First-principles data

ionizing electron–NiF(OH) collision in the gas phase that yields the NiF cation, a neutral OH fragment and 2 free electrons / CCSD(T)//ωB97X-D3(BJ) (remark: not checked against measurements) / minimum energy thermochemically required for the reaction at 0 K: 13.45 eV
dissociative attachment of a free electron to CoH₂Cl (gas phase, products CoH₂⁻ and Cl) / ωB97M-V//ωB97X-D3(BJ) (remark: not checked against measurements; unsure, as CCSD(T) disagrees; a ground state's spin is unsure; a species has a lower, rearranged form) / minimum energy thermochemically required for the reaction at 0 K: 0.81 eV
gas-phase SiH₃⁺ formation via e⁻ + PH₂(SiH₃) → PH₂ + SiH₃⁺ + 2e⁻ / B2GP-PLYP-D3(BJ)//ωB97X-D3(BJ) (remark: not checked against measurements) / minimum energy thermochemically required for the reaction at 0 K: 10.97 eV
gas-phase dissociative ionization e⁻ + NiH(dmap) → NiH + dmap⁺ (rearranged) + 2 e⁻, dmap: 1-dimethylamino-2-propoxo / ωB97M-V//ωB97X-D3(BJ) (remark: not checked against measurements) / minimum energy thermochemically required for the reaction at 0 K: 8.38 eV